Crystal & Space group & System & Method & Minimum distance between the two magnesium atoms [Å] \\
\hline
Na9Li6Mg & R3m & middle pair & DFT (PBEsol) & 6.436 \\